Q: What does HSE06 ΔSCF on r²SCAN+rVV10 geometries give for a Mo atom (bonded to 6 C) of intact adsorbed Mo(CO)6 on fluorinated (001) surface of monoclinic HfO2 with a bridging F coverage of 7.6 nm⁻² (areal coverage of 0.95 per square nanometer) (remark: not checked against measurements; one of several forms of this termination; the surface is metastable, as it has a lower form; less sure for a transition metal in a compound)?
A: The Mo 3d5/2 chemical shift relative to Mo bonded to 6 C in gas-phase hexacarbonylmolybdenum(0) is 0.15 eV.

Q: What does r²SCAN ΔSCF on r²SCAN+rVV10 geometries give for a Mo atom (in ClMoO2; bonded to 2 O and Cl, and to N of the surface) of the adsorbed product of the step N-H* + MoO2Cl2 → N-MoO2Cl* + HCl on θ-TaN(0001), with a full layer of NH in the places of the next N (areal coverage of 1.12 per square nanometer) (remark: not checked against measurements; an idealized termination; the program warned about the relaxation's electronic state; the slab is probably too thin, so it may be 0.4 eV off; the product may have lower forms; less sure for a transition metal in a compound)?
A: The vacuum-referenced Mo 3d5/2 binding-energy shift (work function of the adsorbate-free surface added) vs. gas-phase MoO2Cl2 (Mo bonded to 2 O and 2 Cl) is -6.34 eV, the Mo 3d5/2 initial-state CLS (vs. Mo bonded to 2 O and 2 Cl in gas-phase MoO2Cl2, adsorbate-free surface work function added) is -3.07 eV and the final-state (screening) part of the Mo 3d5/2 shift (relative to Mo bonded to 2 O and 2 Cl in gaseous MoO2Cl2, after adding the adsorbate-free surface's work function) is -3.27 eV.

Task: estimate the r²SCAN ΔSCF on r²SCAN+rVV10 geometries result for a Mo atom (in ClMoO2; bonded to 2 O and Cl, and to 2 Cu of the surface) of the adsorbed product of the step MoO2Cl2 → MoO2Cl* + Cl* on bare Cu(110) (coverage 0.93 per nm²) (remark: not checked against measurements; not fully relaxed in its magnetic state; the product may have lower forms; less sure for a transition metal in a compound).
Answer: vacuum-referenced Mo 3d5/2 binding-energy shift (work function of the adsorbate-free surface added) vs. gas-phase MoO2Cl2 (Mo bonded to 2 O and 2 Cl) -6.11 eV, Mo 3d5/2 initial-state CLS (vs. Mo bonded to 2 O and 2 Cl in gas-phase MoO2Cl2, adsorbate-free surface work function added) -2.12 eV and final-state (screening) part of the Mo 3d5/2 shift (relative to Mo bonded to 2 O and 2 Cl in gaseous MoO2Cl2, after adding the adsorbate-free surface's work function) -3.99 eV